When a surface Hf atom (bonded to 6 O, and to Cl of the adsorbate; 1.1 Å below the adsorbate-free surface's top heavy atom) beside intact adsorbed MoO2Cl2 on hydroxylated monoclinic HfO2(001), with 7.6 bridging OH per nm² (coverage 0.95 per nm²) is calculated with r2SCAN ΔSCF on r2SCAN+rVV10 geometries (remark: its lab check passed, but had no case like this; its calibration, in a metal, may not carry over; less sure for a transition metal in a compound), the Hf 4f7/2 binding energy (referenced to the vacuum level of the adsorbate-free surface, calibrated to one measured line) is 21.33 eV.